Ti vacancy in a stack of monoclinic HfO2(010) between TiN(001) electrodes, interface 1, first electrode layer from the oxide, 5 nitrogen and 1 oxygen neighbours, N = 9.4×10¹³ cm⁻² by r2SCAN (remark: one site in one model; not checked against measurements) → formation energy at the electrode's Fermi level (against hcp Ti) 4.27 eV